First-principles data

With r2SCAN with HSE06 band edges, we obtain for aluminum at the silicon position (Al_{Si}) in BaSi4O9 (No. 150) (at (0, 0, 0), Wyckoff 1a) a ZPL of the conduction-band-to-defect transition (initial charge state 0) of 4.85 eV, a relaxation energy for electron capture in charge state 0 of 1.54 eV, a mean phonon energy ħω for electron capture at q = 0 of 76 meV, a lower bound to the Huang-Rhys S factor for electron capture at a centre in charge state 0 of 20.4, a classical barrier for nonradiative electron capture in the 0 charge state of 1.77 eV and a peak photon energy emitted if electron capture by the 0 charge state is radiative of 3.31 eV.

With r2SCAN with HSE06 band edges, we obtain for La on Ta's site in Ta3N5 (Cmcm) (site 8f at 0 0.13 0.56) a zero-phonon energy for hole capture at a centre of charge +3 of 1.16 eV, a Franck-Condon shift d_FC for capture of a hole by a center of charge +3 of 0.96 eV, an avg. phonon energy (h⁺ capture at q = +3) of 85 meV and a classical hole capture barrier from the configuration coordinate diagram (initial charge +3) of 0.01 eV.

Calculations on palladium on a lattice site (Pd_{C}) in cubic diamond (C) with DD-RSH-CAM yield a ZPL of the conduction-band-to-defect transition (initial charge state +1) of 3.06 eV, a relaxation energy for electron capture in charge state +1 of 0.29 eV, a mean phonon energy ħω for electron capture at q = +1 of 83 meV, a lower bound to the Huang-Rhys S factor for electron capture at a centre in charge state +1 of 3.6, a classical barrier for nonradiative electron capture in the +1 charge state of 6.47 eV and a peak photon energy emitted if electron capture by the +1 charge state is radiative of 2.76 eV.

Calculations on a sulfur antisite on the fluorine site (S_{F}) in KHfS2F (No. 11) with r2SCAN with HSE06 band edges (remark: further charges may be stable) yield a ZPL of the conduction-band-to-defect transition (initial charge state 0) of 1.38 eV, a relaxation energy for electron capture in charge state 0 of 1.28 eV, a mean phonon energy ħω for electron capture at q = 0 of 27 meV, a lower bound to the Huang-Rhys S factor for electron capture at a centre in charge state 0 of 46.9 and a classical barrier for nonradiative electron capture in the 0 charge state of 0.00 eV.

Calculations on O vacancy in BaTa2O6 (P-31m) with r2SCAN with HSE06 band edges yield a zero-phonon energy for hole capture at a centre of charge +1 of 3.67 eV, a Franck-Condon shift d_FC for capture of a hole by a center of charge +1 of 1.72 eV, an avg. phonon energy (h⁺ capture at q = +1) of 45 meV, a Huang–Rhys factor (lower bound) for hole capture in the +1 charge state of 37.8, a classical hole capture barrier from the configuration coordinate diagram (initial charge +1) of 0.56 eV and a free-to-bound emission peak (radiative hole capture, initial q = +1) of 1.96 eV.

Calculations on a sulfur antisite on the germanium site (S_{Ge}) in GeS2 (No. 137) with r2SCAN+rVV10 with HSE06 band edges yield a zero-phonon energy for hole capture at a centre of charge -1 of 1.30 eV, a Franck-Condon shift d_FC for capture of a hole by a center of charge -1 of 0.46 eV, an avg. phonon energy (h⁺ capture at q = -1) of 23 meV, a Huang–Rhys factor (lower bound) for hole capture in the -1 charge state of 20.0, a classical hole capture barrier from the configuration coordinate diagram (initial charge -1) of 0.38 eV and a free-to-bound emission peak (radiative hole capture, initial q = -1) of 0.84 eV.

With r2SCAN with HSE06 band edges, we obtain for the strontium self-interstitial (Sr_{i}) in Sr3WN4 (strontium tungsten nitride) (No. 31) (remark: further charges may be stable) a zero-phonon energy for hole capture at a centre of charge 0 of 2.36 eV, a Franck-Condon shift d_FC for capture of a hole by a center of charge 0 of 0.28 eV, an avg. phonon energy (h⁺ capture at q = 0) of 46 meV, a Huang–Rhys factor (lower bound) for hole capture in the 0 charge state of 6.0, a classical hole capture barrier from the configuration coordinate diagram (initial charge 0) of 3.89 eV and a free-to-bound emission peak (radiative hole capture, initial q = 0) of 2.08 eV.

With r2SCAN with HSE06 band edges, we obtain for interstitial As in ZrO2 (Pca21) (remark: further charges may be stable) a ZPL of the conduction-band-to-defect transition (initial charge state +2) of 2.87 eV, a relaxation energy for electron capture in charge state +2 of 1.12 eV, a peak photon energy emitted if electron capture by the +2 charge state is radiative of 1.75 eV and a full width at half maximum of the emission band at room temperature for electron capture at charge +2 of 0.67 eV.